Computed values

a NiCr4V5(110) slab (P4/mmm) (4.1 Å thick film) was studied in DFT-PBEsol, where its surface energy equals 3.03 J/m². Within PBEsol+DMFT, CuMn2Ge (P4/mmm) is found to have a largest lasting moment of a d shell in the paramagnet of 3.042 μB and a largest instantaneous moment of a d shell of 3.318 μB. MoW2Ta2 (R-3m) was studied in WC, where its density of states within about 0.2 eV of the Fermi level equals 0.515 states/eV per atom. Within DFT-PBEsol, a neutral Mg-site vacancy (next to 1 S and 3 Te) in Zn3MgS2Te2 (P3m1) (calculated in a cell of 48 atoms) (remark: doubtful) is found to have a net spin moment of the cell of 0.222 μB and a largest spin moment on one atom of 0.040 μB. Cl substituting for C (next to 6 Ti) in Ti3TaGa2C2 (P3m1) (1 in 8) was studied in hybrid DFT (HSE06), where its density of states within about 0.4 eV of the Fermi level equals 0.275 states/eV per atom. Within hybrid DFT (HSE06), a SnCuAg2Te4(100) slab (I-42m) (9.2 Å thick film) is found to have a theoretical band gap of 0.00 eV. HfIn2MgO6 (R3) was studied in hybrid DFT (HSE06), where its theoretical widest gap near the Fermi level equals 4.192 eV and its theoretical gap between filled and empty levels equals 4.192 eV. Within MS-PBEl, A15 Mo3Ge is found to have a density of states within about 0.4 eV of the Fermi level of 0.494 states/eV per atom. Within DD-RSH-CAM, Be substituting for Al in delafossite CuAlO2 (R-3m) (1 in 7) (remark: doubtful: the run may have ended in a false, metastable or unconverged electronic or spin state) is found to have a theoretical widest gap near the Fermi level of 0.782 eV, a theoretical gap between filled and empty levels of 0.000 eV and a largest spin moment on one atom of 0.328 μB. Within DFT (r2SCAN), a neutral P interstitial in InAl2N2P (Cm) (36-atom cell, from the pure elements) is found to have a formation energy of 3.77 eV. NiAgAl2 (P4/mmm) was studied in MACE-MPA-0 (machine-learned potential), where its elastic constant C44 equals 43.01 GPa, its Poisson's ratio (Hill average) equals 0.348, its longitudinal speed of sound in a polycrystal equals 4.944 km/s, its transverse speed of sound in a polycrystal equals 2.388 km/s and its elastic Debye temperature equals 330.4 K. an In3Zr(100) slab (I4/mmm) (4.2 Å thick film) was studied in DFT (r2SCAN), where its mean distance to the nearest neighbour equals 2.945 Å, its distance between the film's outermost nuclei equals 2.707 Å and its shortest distance between two atoms equals 2.932 Å.